Calculated properties

| Formula | Symmetry | System | Functional | Remark | Result |
|---|---|---|---|---|---|
| loss of one H atom from adsorbed C<sub>2</sub>H<sub>5</sub> to the Al/Ni-terminated NiAl(110) surface, leaving CH<sub>3</sub>CH* and H* | - | - | harmonic transition-state theory on r²SCAN+rVV10//rev-vdW-DF2 | the same calculation in rev-vdW-DF2 missed its lab check on barriers | log10 of the forward rate constant in s⁻¹ (200 °C) 6.8; log10 of the forward rate constant in s⁻¹ (300 °C) 7.9; log10 of the forward rate constant in s⁻¹ (400 °C) 8.6; log10 of the backward rate constant in s⁻¹ (300 °C, per site at unit coverages) 8.2 |
| HCOO/W(110) | - | 1.14 nm² cell | rev-vdW-DF2 | - | work function (8.8 per nm²) 5.30 eV; mean Bader charge per adsorbate (8.8 per nm²) -0.62 e |
| gas-phase reaction BiCl2(NCO) → BiCl2 + NCO | - | - | PBE0-D3(BJ) | not checked against measurements | bond dissociation enthalpy at 298 K 284.3 kJ/mol; reaction entropy at 298 K and 1 bar 157 J/(mol K) |
| NiCl2(10-14) | - | ligand transfer Cl* + Al(CH3)3 → CH3* + AlCl(CH3)2, which hands CH3 to a top Ni atom (originally bonded to 5 Cl), 1.44 nm² cell | r²SCAN+rVV10 | - | zero-point correction to the adsorption energy before reaction 0.03 eV |
| amorphous multicomponent oxide with In, Ga and Zn cations in a mole ratio of 2:1:2 | - | In atom (neighbours O at 2.08, 2.10, 2.23, 2.30, 2.33 and 2.52 Å; nearest metal Zn at 3.13 Å; 3.67 Å from the defect) at an O vacancy (charge +1; the missing O was bonded to 2 In and 2 Zn; nearest metals In at 2.3 Å, In at 2.3 Å, Zn at 2.7 Å, Zn at 3.1 Å and In at 3.7 Å) | LAK on r²SCAN geometries | a learned potential made the glass; it may ionize in a larger cell; this form is never the stable one in HSE06 | net s spin on the atom (in its PAW sphere) 0.005 electrons; net p spin on the atom (in its PAW sphere) 0.000 electrons; net d spin on the atom (in its PAW sphere) 0.000 electrons |
| zinc telluride | No. 216 | chromium substitutional on zinc, in the growth that favours it most, with chemical potentials relative to the elements of 0 eV for Cr and -0.26 eV for Zn | r²SCAN+rVV10 with HSE06 band edges | a lower state may be missing; the defect may not keep this charge in a larger cell; not checked against measurements | formation energy with Fermi level at valence band top (charge +2) 1.08 eV |
| the gas-phase reaction W(CF3)Cl5 → WCl5 + CF3 | - | - | a collision-limit estimate on ωB97M-V//PBE0-D3(BJ) | not checked against measurements; spin-orbit coupling is treated only roughly; at the collision or kT/h limit | log10 of an upper bound on the high-pressure rate constant in s⁻¹ (400 °C) 13.1 |
| amorphous InGaZnO4 | - | Ga atom (bonded to 4 O at 1.82 to 1.94 Å), defect-free, quenched sample 4 | r²SCAN with semicore states | such values missed their lab check; a learned potential made the glass | quadrupole coupling C_Q of ⁷¹Ga 26.8 MHz |
| Si–W pair (neutral atoms, isolated) | - | lowest electronic state found, relative to the separate atoms | scalar-relativistic ωB97M-V | not checked against measurements; lacks spin-orbit coupling, which matters here | interaction energy (1.5 Å apart) 10.88 eV; interaction energy (1.6 Å apart) 5.865 eV; interaction energy (1.8 Å apart) 0.299 eV; interaction energy (2 Å apart) -2.050 eV; interaction energy (2.2 Å apart) -2.679 eV |
| gaseous Ta(NtBu)H3 | - | name: (tert-butylimido)trihydridotantalum | ωB97X-D3(BJ) | - | Hirshfeld charge on the Ta atom 0.63 e; Hirshfeld charge on the tert-butylimido ligand -0.17 e; Hirshfeld charge on each lone H on the central Ta -0.15 e |
| gaseous Ni(O2CH)⁺ | - | triplet, cation of: (formato)nickel | ωB97X-D3(BJ) | - | Ni-O distance (center to ligand) 1.920 Å; O-Ni-O angle 68 degrees |
| gas-phase ion-pair formation e⁻ + C3H6 → allyl⁺ + H⁻ + e⁻ | - | parent molecule: propene, allyl: allyl radical | B2GP-PLYP-D3(BJ)//ωB97X-D3(BJ) | not checked against measurements | thermochemical threshold energy at 0 K 11.11 eV |